First-principles data

Crystal, Space group, Functional, Density [g/cm³], Energy above competing phases [meV/atom], Cohesive energy [eV/atom], States at Fermi level [per eV per atom]
ScZn₂ intermetallic, "P6/mmm, no. 191", DFT (PBE), 5.55, -31, 2.49, 0.73